Computed values

Compound; Space group; Case; Functional; Bond length d of the most stretched Ta–Ta pair at a tensile strain of 20% [Å]
Ta (tantalum metal); Im-3m; tensile axis ∥ [100], all other σ_ij = 0; r²SCAN; 3.963